Computed values

crystal  system  method  remark  common logarithm of the reaction equilibrium constant at 25 °C
solution-phase reaction HF + [TiOF(OH)$_3$]²⁻ → H$_2$O + [TiOF$_2$(OH)$_2$]²⁻ (solvent: water)  -  PBE0-D3(BJ)/SMD//B3LYP-D4 with no outer waters  not checked against measurements, and ωB97M-V/SMD's mean absolute error on binding constants is 8.1 log units  12.0
aqueous equilibrium [VO(OH)3] + H2O2 + H2O ⇌ [VO(O2)(OH)(H2O)3]  ligand, in any protonation state: peroxide  PBE0-D3(BJ)/SMD//B3LYP-D4 with no outer waters  not checked against measurements, and ωB97M-V/SMD's mean absolute error on binding constants is 8.1 log units  -6.3
reaction of [ReO$_2$F$_3$(H$_2$O)] with HF in water to give [ReO$_2$F$_3$(HF)] and H$_2$O  -  DLPNO-CCSD(T)/CBS//B3LYP-D4 plus ωB97M-V/SMD solvation with no outer waters  not checked against measurements, and ωB97M-V/SMD's mean absolute error on binding constants is 8.1 log units  -8.5
[MoO$_3$(OH)]⁻(aq) + Cl⁻(aq) + H⁺(aq) ⇌ [MoO$_3$Cl]⁻(aq) + H$_2$O  -  PBE0-D3(BJ)/SMD//B3LYP-D4 with 12 explicit outer waters  not checked against measurements, and ωB97M-V/SMD's mean absolute error on binding constants is 1.8 log units  -5.4
aqueous-phase conversion of [TaO(OH)$_4$(H$_2$O)]⁻ to [TaF(OH)$_5$]⁻ by HF with release of H$_2$O  -  PBE0-D3(BJ)/SMD//B3LYP-D4 with no outer waters  not checked against measurements, and ωB97M-V/SMD's mean absolute error on binding constants is 8.1 log units  11.4
the aqueous equilibrium [SiO2(OH)2]²⁻ + C2H5NO2 ⇌ [SiO(C2H3NO2)(OH)2]²⁻ + H2O  ligand, in any protonation state: acetohydroxamate  DLPNO-CCSD(T)/CBS//B3LYP-D4 plus ωB97M-V/SMD solvation with no outer waters  not checked against measurements, and ωB97M-V/SMD's mean absolute error on binding constants is 8.1 log units  6.7
aqueous-phase conversion of [MoO$_3$(OH)]⁻ to [MoO$_2$(O$_2$)(OH)]⁻ by H$_2$O$_2$ with release of H$_2$O  ligand, in any protonation state: peroxide  ωB97M-V/SMD//B3LYP-D4 with 12 explicit outer waters plus a DLPNO-CCSD(T) correction found without them  not checked against measurements, and ωB97M-V/SMD's mean absolute error on binding constants is 1.8 log units  3.7
aqueous equilibrium [VO(OH)3] + Cl⁻ + H2O + H⁺ ⇌ [VO2Cl(H2O)3]  -  DLPNO-CCSD(T)/CBS//B3LYP-D4 plus ωB97M-V/SMD solvation with no outer waters and a literature proton hydration energy  not checked against measurements, and ωB97M-V/SMD's mean absolute error on binding constants is 8.1 log units; a large T1 diagnostic  9.1
the aqueous equilibrium [MoO3(OH)]⁻ + HF ⇌ [MoO3F(H2O)]⁻  -  LC-ωPBE-D3(BJ)/SMD//B3LYP-D4 with no outer waters  not checked against measurements, and ωB97M-V/SMD's mean absolute error on binding constants is 8.1 log units  2.7
solution-phase reaction C$_2$H$_4$O$_2$ + [WO$_2$(C$_2$H$_3$O$_2$)(OH)$_3$]²⁻ → H$_2$O + [WO$_2$(C$_2$H$_3$O$_2$)$_2$(OH)$_2$]²⁻ (solvent: water)  ligand, in any protonation state: acetate  PBE0-D3(BJ)/SMD//B3LYP-D4 with 12 explicit outer waters  not checked against measurements, and ωB97M-V/SMD's mean absolute error on binding constants is 1.8 log units  4.9
complex formation in water (C$_6$H$_8$O$_7$ + [Hf(OH)$_6$]²⁻ → [Hf(C$_6$H$_5$O$_7$)(OH)$_3$]²⁻ + 3 H$_2$O)  ligand, in any protonation state: citrate  ωB97M-V/C-PCM//B3LYP-D4 with no outer waters  not checked against measurements, and ωB97M-V/SMD's mean absolute error on binding constants is 8.1 log units  31.6
reaction [PtCl4(OH)2]²⁻ + Cl⁻ + H⁺ ⇌ [PtCl5(OH)]²⁻ + H2O in aqueous solution  -  r2SCAN-D4/SMD//B3LYP-D4 with no outer waters and a literature proton hydration energy  not checked against measurements, and ωB97M-V/SMD's mean absolute error on binding constants is 8.1 log units  13.0